We ran DFT (PBEsol) on FeSi₂ (#225) (under biaxial strain of +1% in the (111) plane) and found that its density of states within about 0.2 eV of the Fermi level is 0.871 states/eV per atom, its mean Fermi velocity is 4.022 10⁵ m/s, its energy relative to the unstrained cell is 1.562 meV/atom and its mean in-plane stress, positive in tension is 2.032 GPa.
We ran optB86b-vdW on LaPd2Sn (R-3m) and found that its density of states within about 0.2 eV of the Fermi level is 0.658 states/eV per atom and its mean Fermi velocity is 5.206 10⁵ m/s.